First-principles data

Compound & Case & Theory & Remark & Result \\
\hline
AlCl3 adsorbed on Al-terminated θ-CuAl2(001) precovered with 8.2 Cl per nm² & 1.46 nm² cell & r2SCAN+rVV10//rev-vdW-DF2 & the same calculation in rev-vdW-DF2 missed its lab check on clean surfaces; the surface itself rearranges; the layer rearranges into a higher form than its reference, and a lower one may exist; an adsorbed state may be short-lived & adsorption energy (negative if bound) -0.42 eV; change in adsorption energy from the clean surface (positive if weaker) 1.38 eV \\
SiH(NMe2)3 adsorbed on amorphous Al2O3 with 7.2 F per nm² & molecular adsorption, coverage 0.90 nm⁻² & HSE06-D3//r2SCAN+rVV10 & not checked against measurements; one small patch, and a learned potential made the glass; the surface is metastable, as it has a lower form & adsorption energy (negative if bound) -1.94 eV \\
HCl adsorbed on hydroxylated monoclinic HfO2(001), with 7.6 bridging OH per nm² & coverage 0.95 per nm², intact & HSE06-D3//r2SCAN+rVV10 & not checked against measurements; at best metastable, as a reacted form is lower in r2SCAN+rVV10 & adsorption energy (negative if bound) -0.40 eV \\
NO adsorbed on hydroxylated anatase TiO2(001), with 4.7 terminal OH per nm² & coverage 0.78 per nm², intact & rev-vdW-DF2//r2SCAN+rVV10 & not checked against measurements; the real surface's reconstruction is left out & adsorption energy (negative if bound) -0.24 eV \\
OH on non-crystalline SiO$_2$ with 4.1 F per nm² & molecular adsorption, coverage 0.69 nm⁻² & RPBE-D3//r2SCAN+rVV10 & not checked against measurements; one small patch, and a learned potential made the glass; the surface is metastable, as it has a lower form & adsorption energy (negative if bound) -0.33 eV \\
MeOH adsorbed on bare AlN(10-10) & coverage 1.08 per nm², intact & r2SCAN+rVV10 & not checked against measurements; at best metastable, as a reacted form is lower in r2SCAN+rVV10 & adsorption energy (negative if bound) -1.63 eV \\
SiH$_2$Cl$_2$ on a distorted clean cubic TaN(100) surface & molecular adsorption, coverage 0.65 nm⁻² & vdW-DF2 & the same calculation in r2SCAN+rVV10 missed its lab check; the thin slab distorts; the surface is metastable, as it has a lower form; at best metastable, as a reacted form is lower in r2SCAN+rVV10 & adsorption energy (negative if bound) -1.91 eV \\
N2O adsorbed on Ru(0001) precovered with 1.3 dmpd per nm² & 1.59 nm² cell, dmpd: 2,4-dimethylpentadienyl & r2SCAN+rVV10//rev-vdW-DF2 & the same calculation in rev-vdW-DF2 missed its lab check on clean surfaces & adsorption energy (negative if bound) -1.66 eV \\
SiH3CH3 adsorbed on Ru/Si-terminated CsCl-type RuSi(110) & - & r2SCAN+rVV10//rev-vdW-DF2 & the same calculation in rev-vdW-DF2 missed its lab check & adsorption energy (negative if bound) -1.86 eV; formation energy (against CH4(g), SiH4(g) and H2(g)) -1.60 eV \\
CF3 adsorbed on TiN(111), with a full layer of NH in the places of the next N & coverage 1.08 per nm², intact & r2SCAN+rVV10 & not checked against measurements; an idealized termination; a bond of the surface opens & adsorption energy (negative if bound) -2.42 eV \\
CHF$_3$ adsorbed on the clean Cu$_2$O(111) surface & molecular adsorption, coverage 0.81 nm⁻² & RPBE-D3//r2SCAN+rVV10 & not checked against measurements; the surface is metastable, as it has a lower form & adsorption energy (negative if bound) -0.27 eV \\
TiCl$_4$ on the SrO-terminated, hydroxylated tetragonal SrTiO$_3$(001) surface (3.3 nm⁻² OH bridging two Sr atoms, 3.3 nm⁻² lattice OH) & molecular adsorption, coverage 0.83 nm⁻² & rev-vdW-DF2//r2SCAN+rVV10 & not checked against measurements; the real surface's reconstruction is left out; the surface is metastable, as it has a lower form; a bond of the surface opens & adsorption energy (negative if bound) -3.18 eV \\